Computed values

Calculations on Hf$_6$NiSn$_2$ [P$\bar{6}$2m, #189] with the Boltzmann equation for a metal (on r2SCAN's electron-phonon coupling, with PBEsol's spin-orbit correction) yield a mean free path of electrons at 300 K in r2SCAN, with any correction for spin-orbit coupling of 3.4 nm, a phonon-limited resistivity at 300 K in r2SCAN, with any correction for spin-orbit coupling of 44.32 μΩ cm, a resistivity at 300 K of a square wire 8 nm wide in r2SCAN, with any correction for spin-orbit coupling of 21.6 μΩ cm, a Drude lifetime of the electrons at 300 K in r2SCAN, with any correction for spin-orbit coupling of 6.7 fs, a ratio of the highest to the lowest resistivity by direction of 7.13 and a phonon-limited resistivity at 300 K along the best direction of 18.92 μΩ cm.
Calculations on Li$_2$ZnSi [P6$_3$/mmc, #194] with phonons alone in r2SCAN, at 300 K yield a mean free path of electrons at 300 K in r2SCAN, with any correction for spin-orbit coupling of 22.4 nm and a phonon-limited resistivity at 300 K in r2SCAN, with any correction for spin-orbit coupling of 19.99 μΩ cm.